First-principles data

r²SCAN+rVV10 predicts that tetragonal Au2MgF12 (P-4m2, No. 115) has a shortest Au–F distance of 1.89 Å and a shortest Mg–F distance of 2.30 Å.

r²SCAN+rVV10 predicts that monoclinic vanadia (P21/c, No. 14) has a shortest V–O distance of 1.60 Å.

r²SCAN+U+rVV10 gives tetragonal FeBa2O3Br (P4/nmm, No. 129) a shortest Fe–O distance of 1.89 Å, a shortest Ba–O distance of 2.68 Å and a shortest Ba–Br distance of 3.22 Å.

r²SCAN+rVV10 gives NiPtBi4 (P2/m) a shortest Ni–Bi distance of 2.62 Å and a shortest Pt–Bi distance of 2.76 Å.